When the (110) surface of V3PdCu (I4mm) (8.5 Å film) is calculated with HSEsol, the work function is 4.68 eV. We ran DFT-PBEsol on Ge substituting for Ni (site 1 of 3) in MgNi2O4 (C2/m) (1 in 8) (remark: doubtful: the average over energy may be far from the value at the Fermi level itself, and can even change the other way) and found that its density of states within about 0.4 eV of the Fermi level is 0.376 states/eV per atom. We ran DFT-PBEsol on tetragonal AuGe$_2$LaPd (P4/nmm) and found that its formation energy is -0.81 eV/atom. We ran r2SCAN+SOC on orthorhombic Ir$_2$PbY$_5$ (Fmmm) and found that its density of states within about 0.4 eV of the Fermi level is 0.856 states/eV per atom. Experimentally, Y2O3 (cubic, Ia-3) has a mean surface energy of 1.66 J/m² (surface enthalpy). We ran DFT-r2SCAN on the (001) surface of Gd2S3-type yttria (d$_{slab}$ = 19.2 Å) and found that its surface energy is 2.03 J/m2. When aluminum incorporated on the germanium sublattice (site 2 of 2) in tetragonal Ge$_5$SY$_8$ (I$\bar{4}$) (1 in every 10 substituted) is calculated with DFT-HSE06 (remark: doubtful: the cells may differ in a second way, such as a distortion that only some of them made, so their differences needn't come from the stated change), the density of states within about 0.4 eV of the Fermi level is 0.566 states/eV per atom. When the (010) surface of monoclinic NbP$_2$Ta (Pc) (d$_{slab}$ = 4.7 Å) is calculated with DFT-r2SCAN, the mean distance to the nearest neighbour is 2.487 Å, the distance between the film's outermost nuclei is 3.828 Å and the shortest distance between two atoms is 2.435 Å. We ran MS1 on hexagonal Br$_6$CsFrMn$_2$ (P$\bar{6}$m2) (remark: not the ground state) and found that its magnetic moment is 1.00 μB/atom. We ran HISS on LaUAs2 (P4/mmm) and found that its calculated band gap is 0.00 eV. We ran N12 on a neutral iron monovacancy (site 3 of 6) in orthorhombic CoFe$_{14}$Mn (Cmmm) (supercell size: 32 atoms) and found that its density of states within about 0.4 eV of the Fermi level is 1.108 states/eV per atom, its spin polarisation near the Fermi level is 21.02 %, its net spin moment of the cell is 63.91 μB and its largest spin moment on one atom is 2.251 μB. We ran r2SCAN0 on a neutral tellurium monovacancy (6-fold site) in trigonal As$_2$Te (P$\bar{3}$m1) (supercell size: 63 atoms) (remark: doubtful) and found that its calculated widest gap near the Fermi level is 0.710 eV and its calculated gap between filled and empty levels is 0.710 eV. When the (11$\bar{2}$0) surface of trigonal Ge$_2$MgSrZn$_2$ (P$\bar{3}$m1) (d$_{slab}$ = 6.4 Å) is calculated with DFT-HSE06 (remark: doubtful: it includes the strain energy of another functional's geometry), the surface energy is 0.78 J/m2. When orthorhombic Pd$_7$PtW (Imm2) is calculated with DFT-PBEsol, the calculated band gap is 0.00 eV. We ran DFT-r2SCAN on the (110) surface of orthorhombic AuCu$_3$ (Pmmm) (d$_{slab}$ = 8.6 Å) and found that its density of states within about 0.2 eV of the Fermi level is 0.300 states/eV per atom. We ran DFT-PBEsol on Hf2Co6B (Fm-3m) and found that its formation energy is -0.46 eV/atom. When the (100) surface of triclinic AuI$_7$Pb$_2$ (P$\bar{1}$) (d$_{slab}$ = 4.3 Å) is calculated with PBEsol+D3(BJ), the electron affinity is 4.97 eV. When orthorhombic AlTi$_3$Zn (Cmcm) is calculated with MS-PBEl (remark: doubtful: it includes the strain energy of another functional's geometry), the formation energy is -0.26 eV/atom. When rhombohedral AsCdISr (R$\bar{3}$m) is calculated with PET-OMat-S+D3(BJ) (machine-learned potential), the shear modulus (Hill average) is 13.50 GPa, the Young's modulus (Hill average) is 34.19 GPa, the elastic constant C11 is 57.26 GPa, the elastic constant C12 is 18.22 GPa, the elastic constant C13 is 11.86 GPa and the elastic constant C33 is 31.84 GPa. We ran DFT (LDA) on the (10$\bar{1}$0) surface of hexagonal GaMgSc (P$\bar{6}$2m) (d$_{slab}$ = 18.1 Å) (remark: doubtful: it includes the strain energy of another functional's geometry) and found that its surface energy is 1.52 J/m2. When a neutral yttrium monovacancy in cubic LaOs$_4$Y (F$\bar{4}$3m) (48 atoms per supercell, pure elements as reference) is calculated with DFT-HSE06 (remark: doubtful: it includes the strain energy of another functional's geometry), the formation energy is 4.61 eV. When aluminum incorporated on the silicon sublattice in orthorhombic Ba$_2$PtSi (Amm2) (1 in every 8 substituted) is calculated with DFT-PBEsol, the density of states within about 0.4 eV of the Fermi level is 0.677 states/eV per atom. When cubic Al$_4$Mn$_3$O$_{12}$Y (Im$\bar{3}$) is calculated with DFT-PBEsol (remark: not the ground state), the magnetic moment is 0.60 μB/atom. We ran DFT-r2SCAN on a neutral indium monovacancy in orthorhombic GeI$_3$In (Cmcm) (30 atoms per supercell, pure elements as reference) and found that its formation energy is 1.25 eV. We ran DFT (LDA) on a freestanding sheet of rhombohedral At$_2$Cd (R$\bar{3}$m) (4L) and found that its calculated band gap is 1.42 eV. We ran DFT-HSE06 on niobium incorporated on the molybdenum sublattice in tetragonal CrMo$_2$W (P4/mmm) (1 in every 16 substituted) and found that its substitution energy is -0.28 eV. When Cd3Zn6Se3AsTe5 (P1) (close pair) is calculated with DFT-PBEsol (remark: doubtful: the reference from which the result counts may be unsound), the interaction energy of the pair (negative for attraction) is 0.095 eV. We ran DFT-r2SCAN on the (110) surface of TiIrZnGa (F-43m) (10.8 Å film) and found that its surface energy is 1.62 J/m2. We ran DFT-r2SCAN on a neutral Rb vacancy in Rb3OI (P63/mmc) (30-atom cell) and found that its calculated widest gap near the Fermi level is 1.338 eV and its calculated gap between filled and empty levels is 0.075 eV. We ran TM on PtAu3 (P4/mmm) and found that its density of states within about 0.2 eV of the Fermi level is 0.400 states/eV per atom and its mean Fermi velocity is 8.222 10⁵ m/s. We ran DFT-r2SCAN on a neutral Cd vacancy (site 2 of 4) in MgCd2S3 (Cm) (36-atom cell) and found that its net spin moment of the cell is 2 μB and its largest spin moment on one atom is 0.303 μB. We ran DFT-PBEsol on the (110) surface of inverse Heusler CoMn$_2$Sb (d$_{slab}$ = 8.3 Å) (remark: doubtful) and found that its surface energy is 1.62 J/m2. When the (110) surface of cubic CoGaGeRu (F$\bar{4}$3m) (d$_{slab}$ = 8.3 Å) is calculated with SevenNet-0 (machine-learned potential), the surface energy is 1.01 J/m2.